Computed values

Q: What does DFT-r2SCAN give for the (411) surface plane of Sc4Ge3 [I-43d]?
A: The surface formation energy is 1.55 J/m².

Task: estimate the DFT-r2SCAN result for half-Heusler MgCuSb [F-43m].
Answer: G-modulus 44 GPa and Young modulus 110 GPa

Q: What does r2SCAN+rVV10 give for Rb2HgSnTe4 [I-42m]?
A: The enthalpy of formation is -0.70 eV atom⁻¹.

Q: What does RPBE give for the (001) surface of Y3AsTe3 [P21/m]?
A: The DFT-RPBE adsorption energy Ead of molecularly adsorbed H2O is -0.61 eV.

Q: What does r2SCAN+rVV10 give for the (110) surface plane of ScRh3B [Pm-3m]?
A: The WF is 4.30 eV.

Q: What does HSE06+D3 give for BeSnSb2 [I-42d]?
A: The atomic volume is 26.5 A^3/atom.

Q: What does DFT-r2SCAN give for DyTaN2 [Pnma]?
A: The atomic volume is 12.5 A^3/atom.

Q: What does HSE06+D3 give for Bi4GeS7 [P-3m1]?
A: The enthalpy of formation is -0.35 eV atom⁻¹.

Task: estimate the HSE06, as a correction to r2SCAN+rVV10 result for the (11-20) surface plane of Mg3MoO6 [R-3] (remark: from the mean of two faces 0.6 eV apart; about 0.7 eV less on a face of like energy).
Answer: HSE06 ionization potential 7.54 eV and depth of the HSE06 conduction band minimum below the vacuum level 3.70 eV

Task: estimate the DFT-r2SCAN result for ScFeB4 [Pbam].
Answer: enthalpy of formation -0.64 eV atom⁻¹

Task: estimate the DFT-r2SCAN result for YWN2 [P6_3/mmc].
Answer: G-modulus 131 GPa and Young modulus 335 GPa

Q: What does DFT-r2SCAN give for ZrNbN [P4/nmm]?
A: The r2SCAN full-QHA average linear CTE at 300 K is 5.6 ×10⁻⁶ K⁻¹ and the proportion of the positive part of the thermal expansion coefficient α at 300 K cancelled by phonons with Grüneisen parameter γ < 0, from the r2SCAN functional is 0.00 %.

Q: What does DFT-r2SCAN give for Y3SnSe2 [C2/m]?
A: The enthalpy of formation is -1.67 eV atom⁻¹.

Q: What does HSE06+D3 give for InSb15Br48 [Cm]?
A: The enthalpy of formation is -0.62 eV atom⁻¹.

Task: estimate the DFT-r2SCAN result for ScTi2Rh2 [I4/mmm].
Answer: G-modulus 15 GPa and Young modulus 43 GPa

Q: What does r2SCAN+rVV10 give for LaBi2 [Cmcm]?
A: The atomic volume is 32.0 A^3/atom.

Q: What does DFT-r2SCAN give for the (102) surface plane of Y5Si4 [P4_12_12]?
A: The WF is 3.45 eV.

Q: What does DFT-PBEsol give for the (310) surface plane of Ti8Si [C2/m]?
A: The WF is 4.07 eV.

Task: estimate the RPA, on RPBE's structures result for the (11-21) surface of CaRh3Ga2 [P6/mmm] (sites: 1).
Answer: RPA adsorption energy of H -0.61 eV

Task: estimate the the study of a defect (r2SCAN, against HSE06's band edges) result for Al at an interstitial site (Al_i) in CuInSnSe4 [I-4].
Answer: E_form (mid-gap Fermi level, growth conditions favoring the defect) 1.83 eV and interstitial formation energy at mid-gap (elemental reference) -0.18 eV

Task: estimate the DFT (LDA) result for SrCa5O6 [C2/m].
Answer: bulk modulus K 123 GPa

Q: What does DFT-r2SCAN give for a neutral vacancy on the Te sublattice (V_Te) in Cu2MgGeTe4 [I-42m]?
A: The vacancy-induced change in total magnetic moment is 0.00 μB.

Q: What does a hydrogen-like model (on r2SCAN's band mass) give for a substitutional As impurity (As_Ge) in Ge (remark: a hydrogen-like estimate)?
A: The depth of the donor charge transition level from the CBM is 0.00 eV and the deepest defect transition level, from the nearer of the VBM and CBM is 0.00 eV.

Q: What does r2SCAN+rVV10 give for the (213) surface plane of Be2SnGeP4 [I-4]?
A: The surface formation energy is 1.27 J/m².

Task: estimate the r2SCAN+rVV10 result for NiTiTe2 [Pmna].
Answer: computed E_gap 0.00 eV

Task: estimate the DFT-r2SCAN result for the (100) surface plane of Ti6Pd7Al16 [Fm-3m].
Answer: surface formation energy 1.77 J/m²

Q: What does DFT-r2SCAN give for a neutral vacancy on the Pd sublattice (V_Pd) in ScPd3Zn2 [Cmmm]?
A: The vacancy-induced change in total magnetic moment is 0.00 μB.

Task: estimate the DFT-r2SCAN result for Fe13Co3 [P4/mmm].
Answer: surface energy of the most stable facet and termination 2.55 J/m² and WF of the most easily formed facet in its most stable termination 4.93 eV

Task: estimate the r2SCAN+rVV10 result for the (110) surface plane of Sc5W2C7 [Cmmm].
Answer: surface formation energy 2.18 J/m²

Task: estimate the DFT-r2SCAN result for CrRh5 [C2/m].
Answer: enthalpy of formation -0.08 eV atom⁻¹

Task: estimate the DFT-PBEsol result for Gd6Zn23 [Fm-3m].
Answer: atomic volume 16.9 A^3/atom

Q: What does r2SCAN+rVV10 give for K2U3Te4O18 [P-1]?
A: The enthalpy of formation is -2.28 eV atom⁻¹.